{"compound": "Na2BiInCl6", "space_group": "R3", "method": "r2SCAN+rVV10", "n(Cl 3p) per atom summed over filled states": 5.5, "occupied Cl 3p band center relative to the valence band maximum [eV]": -2.52}
{"compound": "Ta4WGeB2", "space_group": "I4/mcm", "method": "DFT-r2SCAN", "average imaginary part of the interband relative permittivity (800–2500 nm)": 39}
{"compound": "B2 VFe", "method": "DFT-r2SCAN", "on-site magnetic moment m_V [μB]": -1.32, "on-site magnetic moment m_Fe [μB]": 2.46, "experiment": "ordered moment = 0.9 μB (for Fe, ordered alloy, sublattice average, slight atomic disorder, neutron diffraction)"}
{"compound": "triclinic RbCo(SO4)2", "space_group": "P-1, no. 2", "method": "DFT-HSE06", "theoretical energy gap [eV]": 2.71}
{"compound": "tetragonal Y2Ru3PtSi4", "space_group": "P-4m2, no. 115", "method": "DFT-r2SCAN", "reflectance dip wavelength [nm]": 580, "reflectance at the dip [%]": 45}
{"compound": "La2SbAs", "space_group": "R-3m", "method": "DFT-HSE06", "theoretical band gap with SOC [eV]": 0.00}
{"compound": "monoclinic Mg6ZnIn5", "space_group": "P2/m, no. 10", "method": "DFT-r2SCAN", "Drude plasma energy ħΩ_p [eV]": 8.07, "RMS Fermi velocity [×10⁵ m/s]": 12.6, "ρλ [×10⁻¹⁶ Ω m²]": 10.1, "smallest principal plasma frequency [eV]": 7.30, "largest intraband plasma frequency [eV]": 8.64, "electrical resistivity times electron mean free path (ρ·λ) for transport along the best axis [×10⁻¹⁶ Ω m²]": 9.12}
{"compound": "rhombohedral AuSbAs2", "space_group": "R3m, no. 160", "method": "DFT-r2SCAN", "electronic density of states N(E_F) with SO coupling [per eV per atom]": 0.40}
{"compound": "Hf2Rh5GaB2", "space_group": "P4/mbm", "method": "DFT-r2SCAN", "density of states at the Fermi level [per eV per atom]": 0.38}
{"compound": "NbMnPt6", "space_group": "P4/mmm", "method": "DFT-r2SCAN", "E_form [eV atom⁻¹]": -0.65}
{"compound": "monoclinic Mn2CrS6", "space_group": "C2/m, no. 12", "method": "r2SCAN + SOC", "spin-only saturation magnetization μ₀M_s [T]": 0.57}
{"compound": "orthorhombic LaCu6Au6", "space_group": "Immm, no. 71", "method": "DFT-r2SCAN", "R(450 nm) [%]": 51, "R(550 nm) [%]": 58, "R(633 nm) [%]": 67, "R(650 nm) [%]": 68}
{"compound": "LaCe2Pd4Si4", "space_group": "Immm", "method": "DFT-r2SCAN", "E_form [eV atom⁻¹]": -0.96}
{"compound": "tetragonal SrGa2Al6", "space_group": "P4/mmm, no. 123", "method": "DFT-r2SCAN", "remark": "metallic, and in good metals electrons carry most of the heat", "bulk/shear modulus ratio": 2.14, "longitudinal sound velocity v_L [km s⁻¹]": 5.46, "shear wave velocity [km s⁻¹]": 2.93, "Debye sound velocity v_D [km s⁻¹]": 3.27, "Debye temperature θ_D [K]": 366, "minimum phonon thermal conductivity [W/(m K)]": 0.89}
{"compound": "W3MoTe2Se6", "space_group": "P3m1", "method": "r2SCAN shifted to the HSE06 gap + SOC", "ordinary index n_o at 589 nm (E ⊥ c)": 4.63, "refractive index n_c at 589 nm": 3.49}
{"compound": "triclinic Ba2ZnSc(BO3)3", "space_group": "P-1, no. 2", "method": "DFT-r2SCAN", "n(B 2p) per atom summed over filled states": 1.0, "occupied B 2p band center relative to the valence band maximum [eV]": -4.22, "n(O 2p) per atom summed over filled states": 5.1, "occupied O 2p band center relative to the valence band maximum [eV]": -2.55}